Computed values

compound  symmetry  system  functional  remark  result
Mg-Zr-Rh compound MgZr3Rh4  R-3m, no. 166  -  r²SCAN  -  DOS within ~0.4 eV of EF 0.723 states/eV per atom
hexagonal magnesium diboride  -  Re_Mg center, 1 in 24  r²SCAN+SOC  doubtful: it includes the strain energy of another functional's geometry  substitutional energy -0.47 eV
La-Y-Ga compound La4YGa5  P4/mmm, no. 123  (110)-oriented surface, 7.8 Å film  HSE06  -  DOS within ~0.2 eV of EF 0.823 states/eV per atom
antiperovskite OSnSr3  Pm-3m, no. 221  Ag_Sr center, 1 in 24  PET-MAD-S 1.6+D3(BJ) (machine-learned potential)  -  substitutional energy 2.22 eV